Task: estimate the PBEsol result for WPtTe4 (space group P2/m, #10) (remark: doubtful: the average over energy may be far from the value at the Fermi level itself, and can even change the other way).
Answer: density of states within about 0.2 eV of the Fermi level 0.574 states/eV per atom

Q: What does HSE06 give for Ta4Pd (space group I4/m, #87) (external pressure of 5 GPa)?
A: The volume is 17.1 Å³ per atom.

Task: estimate the r2SCAN result for InGa5Al2P2As6 (space group Fmm2, #42) (biaxial ε∥ = -4.5%, (001) plane).
Answer: lattice constant a 7.660 Å, lattice constant b 7.661 Å, lattice constant c 23.58 Å, density 4.938 g/cm³, mean distance to the nearest neighbour 2.401 Å and shortest distance from Ga to its first shell of neighbours 2.360 Å

Task: estimate the LDA result for Sn2Si2CGe3 (space group Cmm2, #35).
Answer: density of states within about 0.2 eV of the Fermi level 0.161 states/eV per atom

Q: What does HSEsol+SOC give for Ca2PdAu3Ga2 (space group P3m1)?
A: The calculated band gap is 0.00 eV.

Task: estimate the r2SCAN result for CrFe5Pd2 (space group I4/mmm, #139) (same cell size and shape as CrFe5Cu2) (remark: doubtful).
Answer: magnetic moment 1.32 μB per atom

Task: estimate the MACE-MPA-0 (machine-learned potential) result for FePt6Zn (space group P4/mmm, #123) (remark: without LO-TO splitting).
Answer: highest zone-center phonon 192 cm⁻¹

Task: estimate the rev-vdW-DF2 result for Sn5C3Ge2 (space group P3m1, #156).
Answer: calculated band gap 0.00 eV

Task: estimate the r2SCAN+D3(BJ) result for CF2OS (space group P2_1/c, #14) (-2.25% biaxial strain parallel to (010), zero out-of-plane strain).
Answer: calculated smallest direct gap 3.624 eV

Q: What does r2SCAN give for MnPt4Ni5 (space group P4/m)?
A: The magnetic moment is 0.92 μB per atom.

Q: What does PET-OMat-S (machine-learned potential) give for CrCu5As (space group P4/mmm, #123) (remark: not the ground state; doubtful: it relaxed to a cell whose proportions differ from the given one's by over 8%)?
A: The elastic constant C44 is 37.22 GPa, the Poisson's ratio (Hill average) is 0.391, the longitudinal speed of sound in a polycrystal is 4.296 km/s, the transverse speed of sound in a polycrystal is 1.820 km/s and the elastic Debye temperature is 253.9 K.

Task: estimate the evGW0@PBEsol result for MgZn4SSe4 (space group R3m, #160) (biaxial ε∥ = +1.5%, (10-10) plane).
Answer: calculated band gap 2.57 eV

Q: What does r2SCAN give for Hg3Mg5S7Se (space group P3m1, #156) (biaxial ε∥ = -2%, (0001) plane)?
A: The strain normal to the (0001) plane is 1.848 %.

Q: What does PBEsol give for ZnAg3 (space group Pm-3m, #221)?
A: The density is 10.10 g/cm³, the mean distance to the nearest neighbour is 2.828 Å, the lattice constant a is 3.999 Å and the mean distance from the Zn site to its 12 nearest neighbours is 2.828 Å.

Task: estimate the PBEsol+D3 result for LaAlSe3 (space group R-3c) (remark: without LO-TO splitting).
Answer: highest zone-center phonon 322 cm⁻¹

Task: estimate the r2SCAN+SOC result for Zr3W2 (space group I4/mmm, #139) (+1.6% strain applied along the [001] axis).
Answer: density of states within about 0.2 eV of the Fermi level 1.423 states/eV per atom, energy relative to the unstrained cell 1.010 meV/atom and uniaxial stress, positive in tension 1.212 GPa